First-principles data

- monoclinic MgVO2 in C2/m, +2% uniaxial strain along [100]: HSE06 cell length a 5.201 Å, unit-cell parameter b 3.015 Å, c lattice constant 5.253 Å, theoretical density 4.588 g/cm³, average nearest-neighbor distance 2.113 Å, shortest Mg–neighbor distance in the first coordination shell 2.097 Å
- rhombohedral Li2SiTeO6 in R3: PBEsol cell volume per atom 9.9 Å³ per atom
- Rb2PdF3Br in Amm2: r2SCAN cell volume per atom 22.6 Å³ per atom
- orthorhombic SrAg2GaAl in Imm2: BEEF-vdW enthalpy of formation -0.26 eV/atom